Calculated properties

According to PBEsol, a Ge4Sn(101) slab [I41/a] (d_slab = 9.9 Å, hydrogen termination) has a surface energy γ relative to the bulk crystal and gas-phase H2 of 0.425 J/m².
At the r²SCAN level, a GeSi5(001) slab [P2/c] (d_slab = 12.3 Å, hydrogen termination) (remark: doubtful: the cells may differ in a second way, such as a distortion that only some of them made, so their differences needn't come from the stated change) shows a surface energy γ relative to the bulk crystal and gas-phase H2 of 0.327 J/m².
At the LDA level, the (100) surface of Si [C2/m] (12.0 Å film, hydrogen-capped) (remark: doubtful: it includes the strain energy of another functional's geometry) shows a surface energy γ relative to the bulk crystal and gas-phase H2 of 0.010 J/m².
According to r²SCAN, a GeSn(10-11) slab [P63/mmc] (d_slab = 10.9 Å, hydrogen termination) has a surface energy γ relative to the bulk crystal and gas-phase H2 of 0.417 J/m².
At the PET-MAD-S 1.6 (machine-learned potential) level, a Ge3Sn(010) slab [Imm2] (d_slab = 13.7 Å, hydrogen termination) shows a surface energy γ relative to the bulk crystal and gas-phase H2 of 0.369 J/m².
According to HSE06, the (001) surface of GeSi3 [Pmmn] (10.9 Å film, hydrogen-capped) (remark: doubtful: the cell's symmetry or starting geometry may have kept it from a lower structure) has a surface energy γ relative to the bulk crystal and gas-phase H2 of 0.566 J/m².